Computed values

With r²SCAN+rVV10, we obtain for Sr₂GeSb₂ (No. 14) a density-of-states mass of conduction electrons of 0.87 m0, an effective density of states at the conduction band edge at room temperature of 2.1e+19 per cm³, an energy difference between the first and second conduction bands of 0.21 eV, a mh* of 0.82 m0, a mdh* of 0.82 m0 and an effective density of states at the valence band edge at room temperature of 1.9e+19 per cm³.